Computed values

## O3-ScNaO2, type: chalcopyrite
a second structure type results
calculated Kohn–Sham gap of the chalcopyrite polymorph: 3.97 eV